compound; system; theory; remark; d(Al–O) between the attacked and leaving atoms [Å]; Al(attacked)–H(attacking, from the molecule) distance [Å]; attacking hydrogen–transferred hydrogen separation [Å]; distance between the leaving O and the transferred H [Å]
HfAl2O5 in non-crystalline form; reaction Al-O + H2 → Al-H + H-O of one molecule with one Al-O bond, at one 1.79 Å bond picked as typical, with the attacked Al bonded to 4 O, and the leaving O to 2 Al and 2 Hf at angles of 107°, 109° and 110° to the bond, with the molecule beside it, before it reacts; r²SCAN+rVV10; "a learned potential made the glass; other bonds change too"; 1.83; 2.00; 0.75; 2.30